DFT results

Formula, Symmetry, Functional, Remark, ΔE_mix vs. Pm Bi3As5Te6 and Pm Sb3As5Te6 [meV per atom]
Bi2SbAs5Te6, Pm, LC-ωPBE, doubtful: it includes the strain energy of another functional's geometry, -5.755